First-principles data

* Cu$_{3}$Sn$_{2}$Sb [P6$_{3}$/mmc]: phonons alone in r2SCAN, at 300 K electron MFP at 300 K from r²SCAN 9.6 nm
* HfZrO [P2$_{1}$/c]: phonons alone in r2SCAN, at 300 K electron MFP at 300 K from r²SCAN 7.3 nm
* Heusler AgAuZn$_{2}$: phonons alone in r2SCAN, at 300 K electron MFP at 300 K from r²SCAN 13.7 nm
* Nb$_{5}$C$_{4}$N [C2/m]: phonons alone in r2SCAN, at 300 K electron MFP at 300 K from r²SCAN 2.4 nm
* Hf$_{4}$CN$_{3}$ [I4/mmm]: phonons alone in r2SCAN, at 300 K electron MFP at 300 K from r²SCAN 7.7 nm
* Sc$_{2}$HfB$_{6}$ [P6/mmm]: phonons alone in r2SCAN, at 300 K electron MFP at 300 K from r²SCAN 14.9 nm
* ScMg$_{2}$AlB$_{8}$ [P6/mmm]: phonons alone in r2SCAN, at 300 K electron MFP at 300 K from r²SCAN 23.5 nm
* Li2Rh3As [P-3m1]: phonons alone in r2SCAN, at 300 K electron MFP at 300 K from r²SCAN 13.2 nm